Computed values

We ran r²SCAN+rVV10 on InSe [C2/m] and found that its monolayer electron affinity is 3.61 eV, its layer height h from lowest to highest nucleus is 3.38 angstrom, its layer-to-layer distance in the crystal is 4.42 angstrom and its nearest atom-pair distance across the interlayer gap is 3.47 angstrom.
When CaZnAsI [R-3m] is calculated with r²SCAN+rVV10, the monolayer electron affinity is 4.52 eV, the layer height h from lowest to highest nucleus is 10.67 angstrom, the layer strain upon isolation from the bulk is 0.0 %, the layer-to-layer distance in the crystal is 14.17 angstrom and the nearest atom-pair distance across the interlayer gap is 4.26 angstrom.
We ran r²SCAN+U+rVV10 on Mn2IBr3 [P-3m1] and found that its monolayer electron affinity is 3.35 eV, its net magnetisation M of the isolated layer is 10 μB per formula unit, its layer height h from lowest to highest nucleus is 3.58 angstrom, its layer strain upon isolation from the bulk is 0.0 %, its layer-to-layer distance in the crystal is 6.49 angstrom and its nearest atom-pair distance across the interlayer gap is 3.96 angstrom.
We ran r²SCAN+rVV10 on SnH5C2PO3 [Cc] and found that its monolayer electron affinity is 1.27 eV, its layer height h from lowest to highest nucleus is 9.40 angstrom, its layer-to-layer distance in the crystal is 9.15 angstrom and its nearest atom-pair distance across the interlayer gap is 2.27 angstrom.
When PaICl [C2/m] is calculated with r²SCAN+rVV10, the monolayer electron affinity is 4.10 eV, the layer height h from lowest to highest nucleus is 4.60 angstrom, the layer-to-layer distance in the crystal is 7.59 angstrom and the nearest atom-pair distance across the interlayer gap is 3.84 angstrom.
When Sr2SI2 [R-3m] is calculated with r²SCAN+rVV10, the monolayer electron affinity is 3.64 eV, the layer height h from lowest to highest nucleus is 7.26 angstrom, the layer strain upon isolation from the bulk is 0.0 %, the layer-to-layer distance in the crystal is 10.67 angstrom and the nearest atom-pair distance across the interlayer gap is 4.27 angstrom.
When HgTeCl [C2/m] is calculated with r²SCAN+rVV10, the monolayer electron affinity is 4.00 eV, the layer height h from lowest to highest nucleus is 3.32 angstrom, the layer-to-layer distance in the crystal is 5.73 angstrom and the nearest atom-pair distance across the interlayer gap is 3.26 angstrom.
When Li2TeO3 [C2/c] is calculated with r²SCAN+rVV10, the monolayer electron affinity is 1.24 eV, the layer height h from lowest to highest nucleus is 4.33 angstrom, the layer-to-layer distance in the crystal is 6.65 angstrom and the nearest atom-pair distance across the interlayer gap is 3.26 angstrom.
We ran r²SCAN+rVV10 on Hf(SO4)2·4H2O [Fddd] and found that its monolayer electron affinity is 2.13 eV, its layer height h from lowest to highest nucleus is 4.78 angstrom, its layer-to-layer distance in the crystal is 6.44 angstrom and its nearest atom-pair distance across the interlayer gap is 1.66 angstrom.
We ran r²SCAN+rVV10 on As2Te3 [P21/m] and found that its monolayer electron affinity is 4.21 eV, its layer height h from lowest to highest nucleus is 7.12 angstrom, its layer-to-layer distance in the crystal is 10.06 angstrom and its nearest atom-pair distance across the interlayer gap is 3.87 angstrom.
When Cu3(TeO3)2Br2 [C2/m] is calculated with r²SCAN+rVV10, the monolayer electron affinity is 4.98 eV, the layer height h from lowest to highest nucleus is 5.73 angstrom, the layer-to-layer distance in the crystal is 7.74 angstrom and the nearest atom-pair distance across the interlayer gap is 3.59 angstrom.
When InSb2Se [C2/m] is calculated with r²SCAN+rVV10, the monolayer electron affinity is 3.81 eV, the layer height h from lowest to highest nucleus is 5.06 angstrom, the layer-to-layer distance in the crystal is 6.93 angstrom and the nearest atom-pair distance across the interlayer gap is 3.60 angstrom.
We ran r²SCAN+rVV10 on BTe [R-3m] and found that its monolayer electron affinity is 3.03 eV, its layer height h from lowest to highest nucleus is 3.72 angstrom, its layer strain upon isolation from the bulk is 0.0 %, its layer-to-layer distance in the crystal is 7.50 angstrom and its nearest atom-pair distance across the interlayer gap is 4.31 angstrom.
We ran r²SCAN+U+rVV10 on V2Te2O7F2 [P-1] and found that its monolayer electron affinity is 3.76 eV, its net magnetisation M of the isolated layer is 2 μB per formula unit, its layer height h from lowest to highest nucleus is 4.42 angstrom, its layer-to-layer distance in the crystal is 4.77 angstrom and its nearest atom-pair distance across the interlayer gap is 2.71 angstrom.
When CrSe2 (chromium selenide) [P63/mmc] is calculated with r²SCAN+rVV10, the monolayer electron affinity is 5.43 eV, the layer height h from lowest to highest nucleus is 3.15 angstrom, the layer-to-layer distance in the crystal is 6.45 angstrom and the nearest atom-pair distance across the interlayer gap is 3.81 angstrom.
We ran r²SCAN+rVV10 on NaCu2PaCl8 (sodium copper protactinium chloride) [P-1] and found that its monolayer electron affinity is 5.29 eV, its layer height h from lowest to highest nucleus is 3.28 angstrom, its layer-to-layer distance in the crystal is 5.47 angstrom and its nearest atom-pair distance across the interlayer gap is 3.59 angstrom.